{"compound": "Ru replacing Sc at the coincidence interface of Al₃Sc(111) with O-terminated α-quartz SiO₂(0001)", "system": "solute coverage 1 atom per 0.87 nm², 3:4 coincidence cell, 30° rotation, SiO₂ strained 1.7% and 1.7%", "method": "DFT-r2SCAN", "remark": "not checked against measurements; an idealized interface, with no sites tried inside the SiO2; the partner has distorted; a lower structure may exist; the conductor would break within itself first; the fracture surfaces are metastable; the bare oxygen-rich face may have a lower form", "free-surface segregation energy from a substitutional site in bulk Al3Sc (negative if bound) (solute on the Al3Sc fracture surface) [eV]": -1.49}